Computed values

Within HSE06, orthorhombic AlCu3Nb (space group Cmcm) is found to have a DOS within ~0.2 eV of EF of 0.355 states/eV per atom.
trigonal N2NbTa (space group P-3m1) was studied in PBEsol, where its DOS within ~0.2 eV of EF equals 0.277 states/eV per atom and its ⟨vF⟩ equals 4.336 10⁵ m/s.